r2SCAN on PBEsol geometries gives random substitution of rhodium by zirconium in Rh (space group No. 225) (5.8 per 100 lattice sites) a density of states at the Fermi level of 1.1 states/(eV atom).

ωB97X-D3(BJ) predicts that the gas-phase silylation Ni(Me-amd)2 + Si2H6 → Ni(Me-amd)(SiH3) + SiH3N(C(CH3)(NCH3))(CH3) (Me-amd: N,N'-dimethylacetamidinate) has a Ni-Si distance (new bond in the first product) of 2.33 Å, a Ni-Si Mayer bond order (new bond in the first product) of 0.98, a Hirshfeld charge on the Ni in the first product of 0.28 e, a Si-N distance (new bond in the second product) of 1.76 Å, a Si-N Mayer bond order (new bond in the second product) of 1.14 and a Hirshfeld charge on the Si in the second product of 0.32 e.

optB88-vdW//rev-vdW-DF2 predicts that Al(C2H5)3 adsorbed on Al/Ni-terminated NiAl(110) precovered with 0.6 iPr-amd per nm² (1.64 nm² cell, iPr-amd: N,N'-diisopropylacetamidinate) (remark: the same calculation in rev-vdW-DF2 missed its lab check on clean surfaces) has an adsorption energy (negative if bound) of -1.43 eV.

rev-vdW-DF2 gives the reaction MoH2(EtCp)2* + O* → MoH2(cyclo[C(CHCH3)CHCHCHCH])(EtCp)* + OH* on Mo(110) precovered with 9.1 O per nm² (1.75 nm² cell) (remark: this method missed its lab check on clean surfaces' barriers; the clean surface's cell may differ in width) an energy of the transition state less that on the clean surface, both relative to the gas of 1.62 eV.

r2SCAN on HSE06 geometries gives the fluorine–nitrogen complex (F(O)–N(O)) in anatase TiO2 (space group No. 141) (charge +1, spin 1/2, about Cs symmetry, nucleus: N with 3 Ti at 2.00 to 2.05 Å, part of the defect and with the most spin) (remark: this charge is never the stable one) a quadrupole coupling eQVzz/h of ¹⁴N of 5.56 MHz and a net spin on the atom (in its Voronoi cell) of 0.831 electrons.

HSE06 on r2SCAN geometries predicts that an O atom (bonded to 2 Ga and 1 Zn; 2.71 Å from the defect) at an O vacancy (charge +2; the missing O was bonded to 2 Ga and 1 Zn; nearest metals Ga at 2.0 Å, Zn at 2.1 Å, Zn at 2.7 Å, Ga at 3.2 Å and Ga at 3.2 Å) in In-Ga-Zn oxide (amorphous, 2:3:1 metal atomic ratio) (remark: such values missed their lab check; a learned potential made the glass; includes a lasting rearrangement of the glass) has a quadrupole coupling C_Q of ¹⁷O of 5.05 MHz.

HISS + one-dimensional multiphonon theory with HSE06 coupling predicts that the vacancy–vacancy complex (Va(O)–Va(O)) in quartz (SiO2) (space group No. 154) (net spin 0 μB at charge 0 and 1 μB at charge -1, in a metastable form at charge 0) (remark: such values missed their lab check badly, and real capture can be far faster) has a direct multiphonon capture cross-section at 300 K (electron capture at charge 0) of 2.1e-14 cm².

HSE06 ΔSCF on r2SCAN+rVV10 geometries predicts that a surface O atom (bonded to 2 Hf, and to Cl of the adsorbate; level with the adsorbate-free surface's top heavy atom) beside reacted ClF3 (split into ClF2 (on Hf and O) and F (on Hf)) on hydroxylated (001) face of monoclinic-phase HfO2 bearing 7.6 bridging OH groups per square nanometer (coverage 0.95 per nm²) (remark: its lab check passed, but had no case like this; other products may be lower; less sure, as electrons probably drifted into a level that the hole pulls down) has a core-level O 1s binding energy (from the vacuum level of the adsorbate-free surface, calibrated to one measured line) of 539.03 eV and a core-level O 1s binding-energy shift (relative to the substrate's own line) of 3.72 eV.

BEEF-vdW on rev-vdW-DF2 geometries gives an ordered monolayer of the phosphonic acid C12H11O3P (R-PO(OH)2 → RPO3H* + ½ H2, R = biphenyl-4-yl) on clean Ir(111) (3.93 molecules per nm², 2 per cell) (remark: not checked against measurements; a thicker slab probably binds a little more strongly) a reaction energy per molecule (from the uncoated surface and the gas, negative if favourable) of -1.43 eV.

r2SCAN+rVV10 predicts that OH/NiO(100), clean surface (coverage 0.73 per nm², intact) (remark: the gap nearly closes, so it's sensitive to the cell and method; no Hubbard U) has a deformation energy of the surface of 0.37 eV, a deformation energy of the adsorbate of 0.00 eV, an interaction energy of the deformed adsorbate and surface of -2.27 eV, a nonlocal dispersion term of the adsorption energy of -0.09 eV, a zero-point energy change on adsorption of 0.11 eV and a highest harmonic wavenumber of the adsorbate of 3762 cm-1.

r2SCAN+rVV10 predicts that wurtzite GaN co-doped with Li (4.17% of cation sites) and Ta (4.17% of cation sites) (stress-free, one quasi-random Ga44Li2Ta2N48 cell) has an effective coordination number of N of 4.0 and a mean bond length of N of 1.948 Å.

PBEsol gives the band of the umbrella of CH3 bonded to Ga (2 modes per cell) at the reacting site before the step O-GaMe2* + H2O → O-GaMe(OH)* + CH4 (earlier: GaMe3 binds at O-H and loses Me as CH4) on amorphous InGaZnO4 with 6.9 OH per nm² (1.2 nm² cell) (remark: such values missed their lab check in r2SCAN+rVV10; one small patch, and a learned potential made the glass; noisy force constants) a harmonic wavenumber (intensity-weighted mean) of 1163 cm-1.

ωB97M-V/SMD//B3LYP-D4 predicts that water attack on cluster-modeled Ta2O5 (TaO(OH)2-OTaO(OH)2) with Ta-O bond rupture in aqueous solution (6 further explicit waters, in pure water, hydrolysis) (remark: this method missed its lab check; the change with temperature is unreliable; the metal has fewer neighbors than in many solids, so may react far more easily than its film; the metal may hold too few waters; ωB97M-V's barriers on metals are below measured ones; forms with a further bridge, which can be much lower, were left out) has a Gibbs energy barrier at 80 °C (largest rise from the reactants or any minimum reached first) of 68.7 kJ/mol, a log10 of the Eyring rate per bond in s⁻¹ (80 °C, in pure water) of 2.7, a Gibbs energy barrier at 160 °C (largest rise from the reactants or any minimum reached first) of 70.1 kJ/mol and a log10 of the Eyring rate per bond in s⁻¹ (160 °C, in pure water) of 4.5.

CCSD(T)//ωB97X-D3(BJ) gives gaseous SnCl3(NHMe) (name: trichloro(methylamido)tin) (remark: not checked against measurements; the ion is at best metastable) an adiabatic ionization energy of 8.94 eV.

RPBE gives a Ga dangling bond (backed by three N) near the interface of Al2SiO5 on GaN(0001) (0.9 Å into the GaN from interface 1, the Ga face, (0001), of GaN against Al2SiO5, total charge 0, reaction: Ga-H → bare Ga + H on a nearby anion) (remark: one path at one site in one model; not checked against measurements) a forward barrier of 1.90 eV.

HSE06 gives the vacancy–vacancy complex (Va(O)–Va(O)) in ordered Hf0.5Zr0.5O2 (space group No. 7) (on the O site with 2 Hf + 1 Zr neighbours at a mean 2.11 Å and the O site with 2 Hf + 2 Zr neighbours at a mean 2.19 Å, net spin 1 μB at charge -1 and 0 μB at charge -2, in a metastable form at charge -1) (remark: one charge is never the lowest (negative U); such energies were too low in their lab check) a vertical photoionization energy (electron release from charge -2) of 1.50 eV.

r2SCAN+rVV10 predicts that the etch step (*Ge)2GeF2 + HF(g) + NH3(g) → (*Ge)GeF3 + *GeH + NH3(g) (HF breaking the Ge-Ge back bond, with NH3 as the proton's relay; once the site has reacted with 1 HF) on Ge(100)-(2×1), with one H on each dimer atom (1.28 nm² cell) has a length of the new Ge-F bond in the product of 1.75 Å and a length of the new Ge-H bond in the product of 1.55 Å.

PBEsol ΔSCF on HSE06 geometries gives an O atom (bonded to 2 Al at 1.83 to 1.85 Å and 2 In at 2.26 to 2.34 Å; 4.0 Å from the defect's centre; at the interface) at an O vacancy with 2 N in place of 2 O beside it (charge +4; 0.9 Å into the amorphous Al2O3 from the interface) in a stack of a-Al2O3/bixbyite In2O3(001) (remark: atoms' shifts narrowly missed their lab check; one small model of the interface; includes a wider rearrangement of the stack; atoms move off their sites) a core-level O 1s binding-energy shift (relative to the mean line inside the bixbyite In2O3 without the defect) of 1.31 eV, an initial-state part of the O 1s shift (relative to the mean line inside the bixbyite In2O3 without the defect) of 0.65 eV and a final-state (screening) part of the O 1s shift (relative to the mean line inside the bixbyite In2O3 without the defect) of 0.66 eV.

r2SCAN ΔSCF gives the nearest metal to an H on metal at an O vacancy holding two H (charge +2) in amorphous In-Zn mixed oxide with a molar In-to-Zn ratio of 2:1 (remark: not checked against measurements; a learned potential made the glass; without the cell's charged background, about 0.2 eV higher per unit of positive charge; some sites include a lasting rearrangement of the glass) a core-level In 3d binding-energy shift (relative to its element's mean in the defect-free film, mean over 6 sites where that is In) of -0.03 eV, a core-level In 3d binding-energy shift (relative to its element's mean in the defect-free film, lowest of 6 sites where that is In) of -0.33 eV and a core-level In 3d binding-energy shift (relative to its element's mean in the defect-free film, highest of 6 sites where that is In) of 0.27 eV.

r2SCAN predicts that gadolinium incorporated on the carbon sublattice in 4H-SiC (4H polytype, quasi-cubic (k) C site, charge +2, 1 unpaired electron, Gd relaxed off the site) has an on-site force constant of Gd (softest direction) of 8.9 eV/Å², an on-site force constant of Gd (intermediate direction) of 20.4 eV/Å² and an on-site force constant of Gd (stiffest direction) of 41.6 eV/Å².

HSE06 on r2SCAN geometries predicts that an O atom (bonded to 4 Zn; 3.41 Å from the defect) at an O vacancy holding one H (charge +1; as H on metal; the missing O was bonded to 1 Ga and 3 Zn; nearest metals Zn at 1.7 Å, Zn at 2.1 Å, Zn at 2.2 Å, Ga at 3.0 Å and Zn at 3.4 Å) in amorphous Ga-Zn mixed oxide with a molar Ga-to-Zn ratio of 1:5 (remark: such values missed their lab check; a learned potential made the glass) has a quadrupole coupling C_Q of ¹⁷O of -1.61 MHz.

r2SCAN+rVV10 predicts that the reaction Se-Se + H2S → Se-SH + H-Se of one molecule with one Se-Se bond in a-GeSe2 (at one 2.34 Å bond picked for a low transition state and for a low product, with the attacked Se bonded to 1 Se and 1 Ge, and the leaving Se to 1 Se and 1 Ge at an angle of 101° to the bond, in the product) (remark: a learned potential made the glass) has a distance from the attacked Se to the leaving Se of 3.21 Å, a distance from the attacked Se to the molecule's S of 2.22 Å, a distance from the molecule's S to the transferred H of 5.69 Å and a distance from the leaving Se to the transferred H of 1.48 Å.

harmonic transition-state theory on RPBE//rev-vdW-DF2 predicts that the reaction Ru(CH3C(O)CHC(CH2)O)(acac)(CO)2* → Ru(acac)(CO)2* + CH3C(O)CHC(CH2)O* on Al/Ru-terminated RuAl(110) (acac: acetylacetonate) (remark: the barrier may be far too high, as the path may not begin at the reactant's lowest pose) has a log10 of the forward rate constant in s⁻¹ (200 °C) of 13.0, a log10 of the forward rate constant in s⁻¹ (300 °C) of 13.1, a log10 of the forward rate constant in s⁻¹ (400 °C) of 13.1 and a log10 of the backward rate constant in s⁻¹ (300 °C, per site at unit coverages) of 2.5.

rev-vdW-DF2 predicts that the band of the symmetric B-H stretch of BH2 bonded to C and Si (one mode per cell) at the reacting site after the step BH3(g) → BH2* + H* (at the two atoms of one dimer (bare Si and bare C)) on adsorbate-free Si(001)-(2x1) (2.4 nm² cell) (remark: the product may have lower forms) has a harmonic wavenumber of 2472 cm-1.

r2SCAN+rVV10 gives layered hexagonal ZnS doped with 33.3 cat% Ca, held flat (stress-free, one quasi-random Zn32Ca16S48 cell) (remark: not checked against measurements) a lattice constant a of 4.216 Å and a lattice constant c of 5.686 Å.

r2SCAN+rVV10 gives F/SiO2 (one atom on a pristine free-standing hexagonal bilayer) (where it lands) (remark: bonds of the sheet break open) a theoretical gap between the filled and empty levels at Γ (in a periodic sheet of 84 atoms) of 1.65 eV.

rev-vdW-DF2 predicts that the surface step N2H4* + CH3O* → CH3OH* + NH2NH* on the Hf/N-terminated (100) face of HfN (remark: this method missed its lab check; a lower minimum lies just before the saddle) has an activation barrier from the separately adsorbed reactants of 0.67 eV.

HSE06 gives zinc incorporated on the lanthanum sublattice in hexagonal La2O3 (charge +1, spin 1, about Cs symmetry) (remark: a lower, rearranged state exists) a net spin on all the La atoms of -0.02 electrons, a net spin on all the O atoms of 2.02 electrons and a net spin on all the Zn atoms of -0.01 electrons.

ωB97M-V//r2SCAN+rVV10 predicts that the reaction Cd* + F* + Ga(NMe2)3(g) → Cd(NMe2)* + GaF(NMe2)2(g) at a top Cd atom (originally bonded to 7 F) on CdF2(111) (1.50 nm² cell) (remark: not checked against measurements; a state may be metastable) has a reaction energy of the ligand's uptake of 0.35 eV.

r2SCAN predicts that Pt diffusion along the (11-21)[1-100] symmetric tilt grain boundary in hcp Ru (remark: this method missed its lab check) has an energy of the substitutional Pt above the most stable state of Pt there of 0.00 eV and an energy of the pair of substitutional Pt and a vacancy on Ru sites above the most stable state of Pt there of 1.70 eV.

DD-PBE0 on HSE06 geometries predicts that the yttrium–oxygen complex (Y(Al)–O(i)) in α-Al2O3 (space group No. 167) (charge +2, spin 1, about C1 symmetry, nucleus: Al with 6 O at 1.80 to 2.04 Å, 3.19 Å from the atom with the most spin) (remark: the isotropic part lacks core polarization) has an isotropic ²⁷Al hyperfine coupling a of 6.78 MHz and an axial ²⁷Al hyperfine coupling b (A∥ = a + 2b) of 2.01 MHz.

r2SCAN predicts that an O atom (bonded to 2 Ga and 1 Zn; 3.00 Å from the defect) at an O vacancy holding two H (charge +2; as one H on metal and a hydroxyl; the missing O was bonded to 3 Ga; nearest metals Ga at 1.9 Å, Ga at 2.0 Å, Ga at 2.1 Å, Zn at 3.0 Å and Ga at 3.1 Å) in amorphous Ga-Zn mixed oxide with a molar Ga-to-Zn ratio of 5:1 (remark: not checked against measurements; a learned potential made the glass; without the cell's charged background, about 0.2 eV higher per unit of positive charge; with the core hole its sign may differ) has an initial-state O 1s binding-energy shift (relative to its element's mean in the defect-free film) of -0.09 eV and an initial-state O 1s binding-energy shift (relative to the same atom without the defect) of 0.11 eV.